Computed values

## Pt(111) with adsorbed Pt(PF3)4
rev-vdW-DF2 results
zero-point energy change on adsorption: 0.01 eV
net Bader charge on the adsorbate: -0.06 e
work function change on adsorption (one adsorbate per 1.69 nm²): -0.17 eV
highest harmonic wavenumber of the adsorbate: 889 cm-1

## heavily S-doped GaAlAs2 (P-4m2) with 1.56% substitution on the As sublattice (3.4×10²⁰ cm⁻³), ordered alloy, periodic array of neutral dopants, at the undoped r2SCAN lattice, no spin-orbit coupling
LAK on r2SCAN geometries results
remark: not checked against measurements
band velocity relative to the undoped band's (corrected for the array's band folding, at the Fermi surface): 0.99
spectral weight kept by the unfolded band (at the Fermi surface): 80 %
share of the band on S (at the Fermi surface): 4.1 %
share of the band on the replaced atom before doping (at the Fermi surface): 0.6 %

## amorphous In-Ga-Zn-O (In:Ga:Zn = 3:2:1), Ga atom (bonded to 5 O; 3.45 Å from the defect) at an O vacancy holding two H (charge +2; as one H on metal and a hydroxyl; the missing O was bonded to 3 In and 1 Ga; nearest metals In at 2.1 Å, In at 2.2 Å, Ga at 2.4 Å, In at 2.4 Å and Ga at 3.7 Å)
LAK on r2SCAN geometries results
remark: such values missed their lab check; a learned potential made the glass
quadrupole coupling C_Q of ⁷¹Ga: -30.1 MHz

## amorphous In-Ga-Zn-O (In:Ga:Zn = 1:3:6), O atom (bonded to 4 Zn; 3.64 Å from the defect) at an O vacancy holding two H (charge +2; as one H on metal and a hydroxyl; the missing O was bonded to 2 Ga and 1 Zn; nearest metals Ga at 1.8 Å, Ga at 1.9 Å, Zn at 2.6 Å, Zn at 3.2 Å and Ga at 3.4 Å)
LAK on r2SCAN geometries results
remark: such values missed their lab check; a learned potential made the glass
quadrupole coupling C_Q of ¹⁷O: 1.89 MHz

## α-Al2O3(0001) with mixed termination after chlorination, 5.1 terminal Cl and 5.1 bridging OH per square nanometre, surface Al atom (bonded to 5 O; 4.1 Å below the adsorbate-free surface's top heavy atom) beside the adsorbed product of the step O-H* + SiH(NMe2)3 → O-SiH(NMe2)2* + HNMe2, coverage 0.73 per nm²
r2SCAN+rVV10 results
remark: the product may have lower forms
shortest bond length Al-O: 1.80 Å
longest bond length Al-O: 1.88 Å

## α-Ge, N–vacancy pair, in its lowest form at each charge
HSE06 results
remark: the spin is unsure
transition level above the valence band top at a hydrostatic volume change of -1.5% (0/-1): 0.178 eV
transition level above the valence band top at a hydrostatic volume change of +1.5% (0/-1): 0.174 eV
transition level above the valence band top at -2% biaxial strain in the (001) plane in the most favourable orientation (0/-1): 0.222 eV
transition level above the valence band top at +2% biaxial strain in the (001) plane in the most favourable orientation (0/-1): 0.057 eV
transition level above the valence band top at -1% strain under uniaxial stress along [110] in the most favourable orientation (0/-1): 0.197 eV
transition level above the valence band top at +1% strain under uniaxial stress along [110] in the most favourable orientation (0/-1): 0.154 eV

## cubic diamond (C), defect pair of substitutional Be and substitutional Be, charge 0, spin 1, about C3v symmetry
PBEsol on HSE06 geometries results
remark: such values missed their lab check; not corrected for spin contamination
zero-field splitting D (spin-spin part only): 1284 MHz
size of the zero-field splitting E (spin-spin part only): 0.00 MHz

## ScF3(100), fivefold site, ligand transfer F* + HBr → Br* + HF, which hands Br to a top Sc atom (originally bonded to 5 F), 1.62 nm² cell
r2SCAN+rVV10 results
length of the new Br-Sc bond in the product: 2.82 Å